| Formula | Space group | Theory | Remark | ΔH_mix relative to CoNi₃ (P4/mmm) and CoRu₃ (P4/mmm) [meV per atom] |
|---|---|---|---|---|
| CoNi₂Ru | I4/mmm | r2SCAN | doubtful: two programs disagree under PBEsol | 165.3 |